First-principles data

We ran WC on the (110) surface of SnCdSe2 (P4/mmm) (11.6 Å film) and found that its WF is 4.29 eV. When Cu substituting for Ru (next to 3 Pt and 9 Ru) in hexagonal PtRu5 (P-62m) (1/30 substitution) is calculated with DFT (r2SCAN), the unit-cell parameter a is 4.705 Å, the cell parameter along the c axis is 4.299 Å, the ⟨d⟩ from the doped site to its 12 NNs is 2.692 Å and the per-atom volume change ΔV/V_0 is -0.183 %. We ran DFT (r2SCAN) on orthorhombic SnHgTlKTe4 (I222) and found that its electron effective mass is 0.25 m_e. When tetragonal Bi2Ti2Sr2OF2(1 0 0) (I4/mmm) (4.1 Å thick layer) is calculated with DFT (r2SCAN), the ionisation energy is 3.37 eV. When rhombohedral Sc2Te3(11-20) (R-3) (10.6 Å thick layer) is calculated with hybrid DFT (HSE06), the conduction band minimum below the vacuum level is 4.67 eV. When Sn substituting for Si in Ge11Si (C2) (1 in 4) is calculated with DFT (PBEsol), the energy of substitution is 0.19 eV. We ran hybrid DFT (HSE06) on Ni substituting for Al (site 2 of 3) in rhombohedral Al5GaP6 (R3) (1/20 substitution) and found that its theoretical maximum bandgap in the neighbourhood of the Fermi energy is 1.173 eV, its theoretical energy gap between occupied and unoccupied states is 0.939 eV, its total spin magnetic moment of the cell is 3 μ_B and its maximum site-projected spin moment is 1.483 μ_B. When Zr substituting for La (next to 3 Rh) in rhombohedral CoRh3La8 (R-3m) (1/16 substitution) is calculated with DFT (r2SCAN), the D(E) averaged from about 0.4 eV below to about 0.4 eV above E_F is 0.979 states/eV per atom. When Ge substituting for Si in TiRuSi (Pnma) (1 in 8) is calculated with r²SCAN+rVV10 (remark: doubtful: it includes the strain energy of another functional's geometry), the energy of substitution is 0.64 eV. We ran hybrid DFT (HSE06) on S substituting for As (site 4 of 5) in monoclinic ordered Ga0.875Al0.125P0.375As0.625 (Cm) (1/10 substitution) (remark: doubtful: it includes the strain energy of another functional's geometry) and found that its energy of substitution is 0.78 eV. When Cu substituting for Ag in tetragonal Ga2AgSe4 (P-42m) (1/4 substitution) is calculated with DFT (PBEsol), the energy of substitution is -0.23 eV. When orthorhombic MoYO3 (Pnma) is calculated with PBEsol+DMFT (remark: not the ground state), the largest paramagnetic-state d-shell local moment at long times is 2.644 μ_B and the instantaneous d-shell moment (maximum over sites) is 2.843 μ_B. We ran DFT (r2SCAN) on In substituting for Zn (site 1 of 5) in HgZn5S3Te3 (P3m1) (1 in 15) and found that its total spin magnetic moment of the cell is 0.984 μ_B and its maximum site-projected spin moment is 0.244 μ_B. When tetragonal SnCdBeSiP4 (I-4) is calculated with hybrid DFT (HSE06), the electron effective mass is 0.30 m_e. When trigonal AlW2(11-20) (P-3m1) (8.9 Å thick layer) is calculated with DFT (r2SCAN), the γ_surf is 2.69 J m⁻². When Ru substituting for Hf in 1T-HfS2 (P-3m1) (1/9 substitution) is calculated with r²SCAN+rVV10, the unit-cell parameter a is 3.594 Å, the cell parameter along the c axis is 5.861 Å, the ⟨d⟩ from the doped site to its 6 NNs is 2.438 Å and the per-atom volume change ΔV/V_0 is -2.304 %. When Al substituting for Sn (7-fold site) in Ru3Sn7 (Im-3m) (1 in 28) is calculated with DFT (r2SCAN) (remark: doubtful), the energy of substitution is 0.01 eV. We ran DFT (r2SCAN) on Ge substituting for As (site 1 of 2) in monoclinic Ga4As3Bi (C2) (1/18 substitution) and found that its theoretical energy gap between occupied and unoccupied states is 0.000 eV. We ran BEEF-vdW on In substituting for Zn in tetragonal ZnSr4Ba (P4/mmm) (1/4 substitution) and found that its D(E) averaged from about 0.4 eV below to about 0.4 eV above E_F is 1.237 states/eV per atom. We ran MACE-MPA-0 (machine-learned potential) on Ag substituting for Pb (11-fold site) in orthorhombic Pb5Ba3 (Cmcm) (1/20 substitution) and found that its energy of substitution is 0.59 eV. When Hg substituting for Al (site 4 of 4) in orthorhombic ordered Ga0.125Al0.875As (Amm2) (1/21 substitution) is calculated with AM05 (remark: doubtful: it includes the strain energy of another functional's geometry), the energy of substitution is 1.27 eV. We ran hybrid DFT (HSE06) on cubic GaNiFeMn (F-43m) and found that its theoretical band gap is 0.00 eV. When PdFe2CoNi (P4mm) is calculated with optPBE-vdW, the total magnetic moment per atom is 1.61 μB/atom. When a neutral Cu-on-Y antisite in hexagonal CuNi3Y2 (P63/mmc) (supercell of 36 atoms) is calculated with DFT (r2SCAN), the D(E) averaged from about 0.4 eV below to about 0.4 eV above E_F is 0.581 states/eV per atom. When Au substituting for Ag in Zr2AgSe4 (I41/amd) (1 in 4) is calculated with DFT (LDA), the D(E) averaged from about 0.4 eV below to about 0.4 eV above E_F is 0.451 states/eV per atom. We ran DFT (r2SCAN) on a neutral Cu-on-Sb antisite in cubic CuSbF6 (Fm-3m) (supercell of 32 atoms) and found that its maximum site-projected spin moment is 0.814 μ_B. We ran HSE12s+SOC on the (010) surface of Sr2LuBiO6 (P21/c) (5.9 Å film) (remark: doubtful: it includes the strain energy of another functional's geometry) and found that its γ_surf is 1.14 J m⁻². We ran DFT (PBEsol) on monoclinic BiSn2Au3(0 1 0) (P21/m) (6.3 Å thick layer) (remark: doubtful) and found that its D(E) averaged from about 0.2 eV below to about 0.2 eV above E_F is 0.422 states/eV per atom. When hexagonal Sn3Lu5 (P63/mcm) is calculated with DFT (r2SCAN), the D(E) averaged from about 0.4 eV below to about 0.4 eV above E_F is 0.466 states/eV per atom. We ran vdW-DF3-opt1 on the (11-20) surface of Ta2AlC MAX phase (P63/mmc) (7.7 Å film) and found that its D(E) averaged from about 0.2 eV below to about 0.2 eV above E_F is 0.685 states/eV per atom. When Cd substituting for Ga (site 1 of 3) in Y2AuZn3Ga4 (C222) (1 in 12) is calculated with DFT (PBEsol), the D(E) averaged from about 0.4 eV below to about 0.4 eV above E_F is 0.327 states/eV per atom. We ran DFT (r2SCAN) on a neutral interstitial H atom in orthorhombic Ge2Si5C (Amm2) (supercell size: 32 atoms, reference: pure elements) and found that its defect formation enthalpy ΔH_f is -0.74 eV.